First-principles data

crystal, system, method, remark, "C 1s binding energy (referenced to the vacuum level of the adsorbate-free surface, calibrated to one measured line) [eV]"
(101) surface of α-cristobalite SiO2 with a single-silanol density of 4.9 nm⁻², "C atom (in C4H12NOSi; bonded to 3 H and Si) of the adsorbed product of the step O-SiMe2(NMe2)* + N2O → O-SiMe(NMe2)(OMe)* + N2 (earlier: SiMe2(NMe2)2 binds at O-H and loses NMe2 as HNMe2), coverage 0.61 per nm²", HSE06 ΔSCF on r2SCAN+rVV10 geometries, "its lab check passed, but had no case like this; the product may have lower forms", 290.42